Compound  Space group  Case  Functional  Result
ZnScMg₂  P4mm, no. 99  -  vdW-DF  electronic DOS in a window of about ±0.2 eV centered on the Fermi energy 0.806 states/eV per atom; mean Fermi velocity ⟨vF⟩ 3.860 10⁵ m/s
MoTa₂N₃  P-6m2, no. 187  (11-20) surface plane, 7.3 Å thick film  r2SCAN+rVV10  electronic DOS in a window of about ±0.2 eV centered on the Fermi energy 0.424 states/eV per atom
Co₃RbO₆  C2/m, no. 12  -  PBEsol  electronic DOS in a window of about ±0.2 eV centered on the Fermi energy 0.666 states/eV per atom; spin polarization P close to the Fermi level -90.67 %; isotropic shear modulus μ (Hill approximation) 32.84 GPa; E_VRH 85.66 GPa; largest on-site spin moment 0.526 Bohr magnetons; Poisson's ratio (Voigt–Reuss–Hill average) 0.304
Mg4PdAu2  -  (0001) film, about 15 Å thick (on the ordered crystal's own axes), with Ag for the outermost Mg  rMS-RPBEl  electronic DOS in a window of about ±0.2 eV centered on the Fermi energy 0.361 states/eV per atom
LaTiPt2Zn  I-4m2  (100) surface, 8.1 Å film  PBEsol  electronic DOS in a window of about ±0.2 eV centered on the Fermi energy 1.111 states/eV per atom
CuHf₂Ge  P2₁/m, no. 11  -  SCAN+rVV10  electronic DOS in a window of about ±0.2 eV centered on the Fermi energy 0.726 states/eV per atom
Au₄PdCa₅  P4/mmm, no. 123  (110) surface plane, 5.0 Å thick film  PBEsol  electronic DOS in a window of about ±0.2 eV centered on the Fermi energy 0.623 states/eV per atom
InAg₂Au  I-4m2, no. 119  -  WC  electronic DOS in a window of about ±0.2 eV centered on the Fermi energy 0.283 states/eV per atom; mean Fermi velocity ⟨vF⟩ 13.12 10⁵ m/s
PdZrSb  Pnma, no. 62  (001) surface plane, 11.9 Å thick film  r²SCAN  electronic DOS in a window of about ±0.2 eV centered on the Fermi energy 0.599 states/eV per atom
NiIrSe₄  C2/m, no. 12  atomically thin sheet, 2-layer  r2SCAN+D3(BJ)  electronic DOS in a window of about ±0.2 eV centered on the Fermi energy 0.558 states/eV per atom
CoSc₂Si₂  C2/m, no. 12  (010) surface plane, 7.8 Å thick film  PBEsol  electronic DOS in a window of about ±0.2 eV centered on the Fermi energy 0.958 states/eV per atom
AgPdZrMg  F-43m, no. 216  (110) surface plane, 4.6 Å thick film  r2SCAN+SOC  electronic DOS in a window of about ±0.2 eV centered on the Fermi energy 0.907 states/eV per atom